{"compound": "AuAsSSe", "space_group": "No. 38", "system": "at 1 GPa", "method": "LDA", "density of states within about 0.2 eV of the Fermi level [states/eV per atom]": 0.233, "mean Fermi velocity [10⁵ m/s]": 6.204}
{"compound": "TaNbCN", "space_group": "No. 123", "system": "-2.4% biaxial strain in the (100) plane", "method": "WC", "density of states within about 0.2 eV of the Fermi level [states/eV per atom]": 0.395, "mean Fermi velocity [10⁵ m/s]": 8.671}
{"compound": "iron platinum", "space_group": "No. 221", "method": "PW91", "remark": "not the ground state", "density of states within about 0.2 eV of the Fermi level [states/eV per atom]": 1.303, "mean Fermi velocity [10⁵ m/s]": 3.266, "spin polarisation near the Fermi level [%]": -80.15, "largest spin moment on one atom [μB]": 2.913, "experiment": "FePt (CuAuI type, P4/mmm): ordered moment 2.8 μB (for Fe, 300 K, ordered, moment parallel to c, neutron diffraction)"}
{"compound": "MoZr2C2N", "space_group": "No. 156", "method": "PBE", "density of states within about 0.2 eV of the Fermi level [states/eV per atom]": 0.367}
{"compound": "SiPbN2F2", "space_group": "No. 65", "system": "at 5 GPa", "method": "PBE", "remark": "doubtful", "density of states within about 0.2 eV of the Fermi level [states/eV per atom]": 0.621}
{"compound": "yttrium nickel borocarbide", "space_group": "No. 139", "system": "+1.5% biaxial strain in the (110) plane", "method": "PBEsol", "density of states within about 0.2 eV of the Fermi level [states/eV per atom]": 0.485, "energy relative to the unstrained cell [meV/atom]": 5.722, "mean in-plane stress, positive in tension [GPa]": 5.676}
{"compound": "cubic strontium molybdate(IV)", "space_group": "No. 221", "method": "LDA", "density of states within about 0.2 eV of the Fermi level [states/eV per atom]": 0.347}
{"compound": "beta-tin", "system": "+3% biaxial strain in the (001) plane", "method": "PBE+SOC", "density of states within about 0.2 eV of the Fermi level [states/eV per atom]": 0.537, "mean Fermi velocity [10⁵ m/s]": 11.92}
{"compound": "manganese arsenide", "space_group": "No. 194", "method": "revTPSS", "density of states within about 0.2 eV of the Fermi level [states/eV per atom]": 0.626, "spin polarisation near the Fermi level [%]": -24.58, "largest spin moment on one atom [μB]": 2.805, "experiment": "ordered moment 2.7 μB (NiAs type, powder, for Mn, 293 K, magnetic form factor extrapolated to zero scattering vector, neutron diffraction)"}
{"compound": "Al4N3As", "space_group": "P3m1", "method": "PBEsol", "density of states within about 0.2 eV of the Fermi level [states/eV per atom]": 0.144}
{"compound": "PdPtNi2", "space_group": "No. 166", "method": "r2SCAN+rVV10", "density of states within about 0.2 eV of the Fermi level [states/eV per atom]": 0.584, "mean Fermi velocity [10⁵ m/s]": 5.046, "spin polarisation near the Fermi level [%]": -46.35, "largest spin moment on one atom [μB]": 0.996}
{"compound": "ZrPdSe4", "space_group": "No. 10", "system": "+2.4% uniaxial strain along [001], other dimensions held", "method": "LDA", "density of states within about 0.2 eV of the Fermi level [states/eV per atom]": 0.304, "energy relative to the unstrained cell [meV/atom]": 3.165, "uniaxial stress, positive in tension [GPa]": 1.864}
{"compound": "NbTaCSi", "space_group": "No. 160", "system": "on the lattice of ZrTaCSi", "method": "PBE", "density of states within about 0.2 eV of the Fermi level [states/eV per atom]": 0.690, "mean Fermi velocity [10⁵ m/s]": 4.829}
{"compound": "ZrMoS5", "space_group": "No. 107", "system": "at 6 GPa", "method": "GFN1-xTB (tight binding)", "density of states within about 0.2 eV of the Fermi level [states/eV per atom]": 0.494}
{"compound": "MgCu3O4", "space_group": "No. 215", "system": "at 12 GPa", "method": "LDA", "density of states within about 0.2 eV of the Fermi level [states/eV per atom]": 0.978, "largest spin moment on one atom [μB]": 0.000}
{"compound": "InAuO", "space_group": "Cmme", "system": "at 12 GPa", "method": "PBEsol", "remark": "doubtful: it relaxed to a cell whose proportions differ from the given one's by over 8%", "density of states within about 0.2 eV of the Fermi level [states/eV per atom]": 0.124}